the gas-phase reaction SnCp2 → SnCp + Cp by PBE0-D3(BJ) (remark: not checked against measurements) -> bond dissociation enthalpy at 298 K 267.4 kJ/mol, reaction entropy at 298 K and 1 bar 205 J/(mol K)
bare Mo(110), reaction Mo(CO)6 → Mo(CO)5* + CO* at a full inhibitor layer of (dimethylamino)trimethylsilane (bound by SiMe3(NMe2) → SiC5H14N* + ½ H2; 2.0 per nm²), 1.54 nm² cell by rev-vdW-DF2//r2SCAN+rVV10 (remark: not checked against measurements; from a constrained structure, not a true saddle; the inhibitors move aside, over an unknown barrier; the top may be a constrained point on the way into the layer) -> transition-state energy (relative to the separated reactants) 0.58 eV, shift of the transition-state energy by the inhibitor (inhibited less uninhibited surface, each at its best site) 5.21 eV
the reaction SiH3SiH2SiH2* → SiH3SiH2* + SiH2* on Si-terminated tetragonal MoSi2(112) by r2SCAN+rVV10//rev-vdW-DF2 (remark: the same calculation in rev-vdW-DF2 missed its lab check) -> activation barrier from the adsorbed reactant 0.63 eV
Al(C2H5)Cl2* → AlCl2* + C2H5* step on the Al-terminated (110) facet of γ-TiAl by harmonic transition-state theory on RPBE//rev-vdW-DF2 (remark: only an estimate, as no saddle converged) -> log10 of the forward rate constant in s⁻¹ (200 °C) 7.2, log10 of the forward rate constant in s⁻¹ (300 °C) 8.0, log10 of the forward rate constant in s⁻¹ (400 °C) 8.6, log10 of the backward rate constant in s⁻¹ (300 °C, per site at unit coverages) 9.6, log10 of the reaction probability per collision from the gas (300 °C) -1.5
SiF adsorbed on the Ir (211) facet by rev-vdW-DF2 -> net Bader charge on the adsorbate 0.82 e, work function change on adsorption (one adsorbate per 1.09 nm²) 0.18 eV, highest harmonic wavenumber of the adsorbate 859 cm-1
bare, unpassivated (0001) surface of the α polymorph of Al$_2$O$_3$, C atom (bonded to 2 F and C, and to Al of the surface) of intact adsorbed hexafluorobutadiene, at a coverage of 0.73/nm² by HSE06 ΔSCF on r2SCAN+rVV10 geometries (remark: its lab check passed, but had no case like this) -> core-level C 1s binding energy (from the vacuum level of the adsorbate-free surface, calibrated to one measured line) 293.16 eV
Lu-substituted GaN in the layered hexagonal phase, kept flat, with Lu at 16.7% cation-site occupancy, epitaxially strained to the (0001) plane of the wurtzite phase at +1% biaxial strain, single Ga$_{40}$Lu$_8$N$_{48}$ SQS by r2SCAN+rVV10 -> effective coordination number of Ga 3.1, mean bond length of Ga 1.879 Å, effective coordination number of Lu 4.3, mean bond length of Lu 2.147 Å, effective coordination number of N 3.0, mean bond length of N 1.900 Å
hydroxylated β-Ga$_2$O$_3$(010) surface (5.8 terminal OH nm⁻², 5.8 bridging OH nm⁻²), reaction O-H* + Sn(tBu)(NMe2)3 → O-Sn(tBu)(NMe2)2* + HNMe2 (first ligand exchange), 1.37 nm² slab cell by RPBE//r2SCAN+rVV10 (remark: r2SCAN+rVV10 missed its lab check on barriers; other bonds change too) -> activation barrier (from the adsorbed state) 0.15 eV, transition-state energy (relative to the separated reactants) 0.54 eV, reverse barrier (from the adsorbed products) -0.36 eV
Ta2O5 (space group C2/m) by r2SCAN+rVV10//rev-vdW-DF2 (remark: not checked against measurements; has imaginary modes) -> harmonic free energy of formation at 200 °C (from solid Ta and O2 gas at 1 bar) -2.775 eV/atom, harmonic free energy of formation at 300 °C (from solid Ta and O2 gas at 1 bar) -2.711 eV/atom, harmonic free energy of formation at 400 °C (from solid Ta and O2 gas at 1 bar) -2.648 eV/atom
monoclinic ZrO$_2$ (space group P2$_1$/c, No. 14), C$_{\mathrm{i}}$ defect, charge -1, spin 1/2, about C1 symmetry, nucleus: Zr with 7 O at 2.13 to 2.33 Å and 1 C at 2.19 Å, 2.19 Å from the atom with the most spin by PBEsol on HSE06 geometries (remark: this charge is never the stable one) -> quadrupole coupling eQVzz/h of ⁹¹Zr -21.1 MHz, net spin on the atom (in its Voronoi cell) 0.034 electrons
clean tungsten (110) surface, reaction N2H4 → NHNH2* + H* (dissociative adsorption), 1.13 nm² slab cell by transition-state theory on RPBE//r2SCAN+rVV10 (remark: r2SCAN+rVV10 missed its lab check on barriers) -> log10 of the rate constant of crossing the barrier in s⁻¹ (from the adsorbed state, 100 °C) 5.4, log10 of the rate constant of crossing the barrier in s⁻¹ (from the adsorbed state, 200 °C) 7.0, log10 of the rate constant of crossing the barrier in s⁻¹ (from the adsorbed state, 300 °C) 8.0, log10 of the rate constant of crossing the barrier in s⁻¹ (from the adsorbed state, 400 °C) 8.7
LaIrGe (space group I4$_1$md, No. 109), relaxed using the r2SCAN functional by PBEsol + Boltzmann transport with a constant mean free path (remark: not checked against measurements) -> transverse orbital magnetoresistance Δρ/ρ (averaged over three axes, with field times mean free path at 100 T nm) 1.4 %, transverse orbital magnetoresistance Δρ/ρ (averaged over three axes, with field times mean free path at 1000 T nm) 37 %, longitudinal orbital magnetoresistance Δρ/ρ (averaged over three axes, with field times mean free path at 100 T nm) 0.52 %, longitudinal orbital magnetoresistance Δρ/ρ (averaged over three axes, with field times mean free path at 1000 T nm) 7.8 %
SiO$_2$ glass of ordinary density modelled by the bond-switching method, one N2 molecule, closest guest–host pair N···O at 2.53 Å, in one cell's bottleneck, bounded by a ring of 7 Si plus 7 O and centred 2.38 Å from the nearest atom of the glass without the guest by PBE0-D3(BJ) on r2SCAN+rVV10 geometries (remark: the same calculation in r2SCAN+rVV10 missed its lab check on average over such films; the glass is a bond-switching model) -> barrier to permeation (highest point of the easiest path through the glass, relative to the free gas) 0.82 eV, barrier to diffusion (highest point of the easiest path through the glass, relative to the lowest site) 1.04 eV
free pair of neutral boron and xenon atoms, most stable electronic state found within the spin-unrestricted approach by scalar-relativistic r2SCAN -> net number of unpaired spins (0.45 Å apart) 3, net number of unpaired spins (0.5 Å apart) 3, net number of unpaired spins (0.6 Å apart) 3, net number of unpaired spins (0.7 Å apart) 3, net number of unpaired spins (0.8 Å apart) 3, net number of unpaired spins (0.9 Å apart) 3
bare a-InGaZnO$_4$, etch step *InF + HF(g) → *InF-F + H (on 1 O) (HF splitting its H-F bond; once the site has reacted with 1 HF), at a site with one In that starts bonded to O at 1.98, O at 2.07, O at 2.15, O at 2.56 and F at 2.09 Å, 1.16 nm² cell by r2SCAN+rVV10 (remark: one patch of a glass that a learned potential made) -> zero-point correction to the adsorption energy before reaction 0.03 eV, zero-point correction to the reaction energy (from the separated reactants to the product) 0.08 eV
4H-SiC:Sb (P63mc, [Sb] = 1.0×10²¹ cm⁻³, 2.08% of Si sites), r2SCAN cell dimensions of the dopant-free crystal, periodic neutral dopants, h site 4-fold coordinated by C, local point group 3m, spin-orbit effects excluded by HSE06 on r2SCAN geometries (remark: not checked against measurements; another form is close in energy, and other methods may prefer it) -> number of free electrons per dopant 1
the reaction Al(CH3)3* + TaI5* → Al(CH3)3I* + TaI4* on Al-terminated Al3Ta(110) by harmonic transition-state theory on r2SCAN+rVV10//rev-vdW-DF2 (remark: the same calculation in rev-vdW-DF2 missed its lab check on barriers; only an estimate, as no saddle converged; further bonds break past the saddle) -> log10 of the forward rate constant in s⁻¹ (200 °C, per site at unit coverages) 4.8, log10 of the forward rate constant in s⁻¹ (300 °C, per site at unit coverages) 6.0, log10 of the forward rate constant in s⁻¹ (400 °C, per site at unit coverages) 6.9, log10 of the backward rate constant in s⁻¹ (300 °C, per site at unit coverages) -0.3
Si$_4$O$_5$N$_2$ in the amorphous state, one triplet O2 molecule, at one cell's bottleneck, in a ring of 8 Si, 3 N and 5 O atoms, centred 1.96 Å from the nearest atom of the undisturbed glass, closest contact O to O 2.42 Å, at the transition state by r2SCAN+rVV10 (remark: a learned potential made the glass; the search can miss sites where the gas takes an electron or reacts) -> harmonic wavenumber of the guest with the glass held still (highest mode) 1620 cm-1, harmonic wavenumber of the guest with the glass held still (2nd highest mode) 290 cm-1, harmonic wavenumber of the guest with the glass held still (3rd highest mode) 270 cm-1, harmonic wavenumber of the guest with the glass held still (4th highest mode) 170 cm-1, harmonic wavenumber of the guest with the glass held still (5th highest mode) 80 cm-1
clean GaN(0001)-2×2 with Ga adatoms, band of the symmetric stretch of H bonded to two Ga (mixed with the antisymmetric stretch of H bonded to two Ga; one mode per cell) at the reacting site after the step H2(g) → H* + H* (at an adatom and the nearest rest atom (bare Ga and bare Ga)), 1.0 nm² cell by r2SCAN+rVV10 (remark: the product may have lower forms) -> share of the named motion in the band 51 %
Si(100)-(2×1):H with one H on each dimer atom, etch step (*O)(*Si)(*SiH)SiH + HCl(g) → (*O)(*Si)SiHCl + *SiH2 (HCl breaking the Si-Si dimer bond; O inserted in one of its back bonds), lateral cell area of 1.18 nm² by rev-vdW-DF2//r2SCAN+rVV10 (remark: r2SCAN+rVV10 missed its lab check on barriers) -> activation barrier (from the adsorbed state) 1.44 eV, transition-state energy (relative to the separated reactants) 1.14 eV, reverse barrier 2.32 eV
reaction of HF$_2$⁻(aq) with the silicon nitride model cage Si$_4$(NH)$_6$ that breaks the Si–N bond of SiH-NH at one corner (remaining corners terminated with H), 3 additional explicit waters, etchant concentration 1 mol/L, associative mechanism, alternative to the lowest-energy path located by ωB97M-V/SMD//B3LYP-D4 (remark: this method missed its lab check; ωB97M-V's Si-N barriers are far below those from measured etch rates) -> Gibbs energy barrier at 25 °C (largest rise from the reactants or any minimum reached first) 46.1 kJ/mol
aqueous Ge-O scission with HCl as the etching species (GeCl(OH)$_2$-OGeH$_3$ cluster for GeO$_2$), 1 M pre-complexed etchant, +3 explicit H2O, associative route by ωB97M-V/SMD//B3LYP-D4 (remark: this method missed its lab check) -> gas-phase electronic part of the Gibbs energy barrier at 25 °C -92.6 kJ/mol, continuum solvation part of the Gibbs energy barrier at 25 °C 59.5 kJ/mol, zero-point part of the Gibbs energy barrier at 25 °C 11.5 kJ/mol, thermal enthalpy part of the Gibbs energy barrier at 25 °C -0.8 kJ/mol, entropic (-TΔS) part of the Gibbs energy barrier at 25 °C 54.9 kJ/mol
amorphous oxide with a metal composition of In:Ga:Zn = 1:3:6, O atom (bonded to 2 In, 1 Ga and 1 Zn; 3.84 Å from the defect) at interstitial H (charge +1; as a hydroxyl; nearest metals Zn at 2.5 Å, Zn at 2.5 Å, Zn at 2.5 Å, In at 2.6 Å and Zn at 3.1 Å) by LAK on r2SCAN geometries (remark: such values missed their lab check; a learned potential made the glass) -> quadrupole coupling C_Q of ¹⁷O 2.35 MHz
pristine NiAl (110) facet, Si atom (bonded to 2 H, and to 2 Ni of the surface) of intact adsorbed SiH2I2, at a coverage of 1.08/nm² by PBEsol ΔSCF on r2SCAN+rVV10 geometries (remark: not checked against measurements; partly dissociated, with a bond stretched by over 18%) -> core-level Si 2p3/2 binding-energy shift (relative to Si bonded to 2 H and 2 I in gaseous SiH2I2, after adding the adsorbate-free surface's work function) -2.93 eV